Computed values

rev-vdW-DF2//r2SCAN+rVV10 run on RuCp2 adsorbed on a free monolayer of WS2, molecular adsorption, coverage 0.72 nm⁻² (remark: not checked against measurements) finished: Ead (negative values indicate attraction to the surface) = -0.43 eV
HSE06 run on monoclinic hafnium oxide [P2_1/c], fluorine replacing oxygen neighboring nitrogen replacing oxygen, charge -1, spin 1/2, on the O site with 4 Hf at a mean 2.20 Å and the O site with 3 Hf at a mean 2.08 Å, about C1 symmetry, nucleus: N with 4 Hf at 2.11 to 2.19 Å, part of the defect, 4.56 Å from the atom with the most spin finished: ¹⁴N A-tensor eigenvalue of smallest magnitude = 0.12 MHz, ¹⁴N principal hyperfine coupling constant (middle by magnitude) = 0.17 MHz, largest-magnitude principal value of the ¹⁴N hyperfine tensor = 0.36 MHz, core-polarization contribution to the ¹⁴N isotropic hyperfine coupling constant = -0.03 MHz
PBEsol ΔSCF on r2SCAN+rVV10 geometries run on amorphous Si2N2O with 1.7 NH2, 3.4 OH and 3.4 NH per nm², surface N atom (bonded to 3 Si; 2.8 Å below the surface's top heavy atom; one of 6 alike) (remark: its lab check passed, but had no case like this; one small patch, and a learned potential made the glass; the surface is metastable, as it has a lower form) finished: N 1s BE (vs. E_vac, one-point calibration to experiment) = 402.32 eV, ΔEB(N 1s) relative to the substrate line = 0.03 eV
r2SCAN+rVV10 run on methylated amorphous SiO2 (a model of SiOCH), with 2.8 Si-CH3 and 1.4 OH per nm², carrying the product of O-H* + Ru(cymene)(chd) → O-Ru(cymene)(chd·H)*, reaction Ru(cymene)(chd·H)* + H2 → RuH(cymene)(chd·H)* + H* (with that H on an atom that held the fragment), slab cell with a surface area of 1.45 nm² (remark: not checked against measurements; a product has no bond to the surface, and might desorb; one patch of a glass that a learned potential made; other bonds change too; the slab may have a lower form) finished: energy of the adsorbed products relative to the separated reactants = -0.58 eV
r2SCAN+rVV10 run on unsupported (-101) nanosheet comprising 8 cationic layers of m-Hf0.5Zr0.5O2 (P21/c), alternating Hf/Zr layers, coverage of 4 H2O per 35 Å² surface cell on each side (remark: not checked against measurements; some molecules are loosely bound and turn easily; sensitive to the arrangement of H; the k-mesh can miss a band edge) finished: electron affinity from the bulk CBM, averaged over both surfaces = 2.68 eV
transition-state theory on rev-vdW-DF2//r2SCAN+rVV10 run on OH- and NH-terminated β-Si3N4(0001) (6.0 OH/nm², 6.0 NH/nm²), dichlorobis(cyclopentadienyl)hafnium adsorbed, 10 Pa gas pressure, 1.50 nm² cell (remark: not checked against measurements; the slab has a lower form) finished: log10(θ) at adsorption-desorption equilibrium for the intact molecule, 250 °C, reactions ignored = -8.5
ωB97X-D3(BJ) run on gaseous Rh(MeCp)(CO)⁺, doublet, cation of: carbonyl(methylcyclopentadienyl)rhodium finished: zero-point energy = 3.287 eV
ωB97X-D3(BJ) run on gaseous CF3OO⁻, singlet, anion of: trifluoromethylperoxyl radical finished: Hirshfeld charge on each F atom = -0.14 e, C Hirshfeld charge = 0.20 e, min. signed Hirshfeld charge on one O atom = -0.53 e, Hirshfeld charge of the most positive oxygen atom = -0.22 e
ωB97X-D3(BJ) run on gaseous SiCl4(PMe3)⁻, doublet, anion of: tetrachloro(trimethylphosphine)silicon finished: maximum Hirshfeld Nα − Nβ on one Cl atom = 0.13, net spin population on the trimethylphosphane ligand from Hirshfeld partitioning = 0.17
RPBE//rev-vdW-DF2 run on SiH2F* → SiH2* + F* on the Si/Ti-terminated C54-TiSi2(131) surface (lattice parameters a < b < c) (remark: not checked against measurements) finished: reaction energy for separately adsorbed reactants and products = -0.58 eV
r2SCAN-D4//ωB97X-D3(BJ) run on splitting of a free SiHFCl2 molecule into neutral SiFCl2 and H fragments (remark: not checked against measurements) finished: bond dissociation energy D_0 = 3.79 eV
ωB97X-D3(BJ) run on the gas-phase reaction Al(CH3)3 + cyclo[OSiH2OSiH2] → Al(OSiH2OSiH2CH3)(CH3)2, second reactant: a molecular model of a siloxane ring of two Si; surface modeled: silica (remark: the new group bends back onto the metal, which a surface may not allow) finished: change in entropy from reactants to products at 298 K and 1 bar = -149.4 J/(mol K), ZPE contribution to the enthalpy of reaction = 9.7 kJ mol⁻¹